Calculated properties

Within PBEsol, a (10-10)-oriented slab of AlInPt4Y2 (roughly 8 Å in thickness, outermost Pt sites occupied by Co) is found to have a N(E) within ~0.2 eV of E_F of 0.960 states/eV per atom, a spin polarisation of the electronic states near the Fermi level of -41.21 % and a largest on-site spin moment of 1.198 Bohr magnetons. Rh3CuAl2 in P4/mmm was studied in r2SCAN+SOC, where its N(E) within ~0.4 eV of E_F equals 0.544 states/eV per atom. RhTi2Si2(100) surface in P4/mbm, no. 127 (thickness t = 6.1 Å) was studied in HSE06 (remark: doubtful: it includes the strain energy of another functional's geometry), where its surface formation energy equals 2.53 J/m². AgCuAlInTe4 in I-4 was studied in HSEsol, where its mean atomic volume equals 29.6 A^3/atom. CsCl-type CdLu in Pm-3m, no. 221 was studied in vdW-DF-cx (remark: doubtful: it includes the strain energy of another functional's geometry), where its ΔE_f equals -0.30 eV atom⁻¹. RhRu5(001) surface in C2/m, no. 12 (thickness t = 8.5 Å) was studied in MGGAC, where its N(E) within ~0.2 eV of E_F equals 1.171 states/eV per atom. Zn at the Mg position in InZr2Mg in P4/mmm, no. 123 (1 in every 8 substituted) was studied in r2SCAN+SOC, where its N(E) within ~0.4 eV of E_F equals 0.772 states/eV per atom. Within r2SCAN, Hf at the U position in InNi2U in Fm-3m, no. 225 (1 in every 8 substituted) is found to have a N(E) within ~0.4 eV of E_F of 1.373 states/eV per atom. Within LDA, Bi substituting for P in Cr6AlP in Pm-3 (1 in 4) is found to have a N(E) within ~0.4 eV of E_F of 0.747 states/eV per atom. Within r2SCAN, In2Ag2Ba in P4/nmm, no. 129 is found to have a calculated energy band gap of 0.00 eV. Within PBEsol, Al4PtRh3(110) surface in P4/mmm, no. 123 (thickness t = 10.4 Å) is found to have a calculated energy band gap of 0.00 eV. A sheet of SnH2F2 in P21 (1 layer) was studied in rVV10 (remark: doubtful), where its electron effective mass equals 0.94 m₀.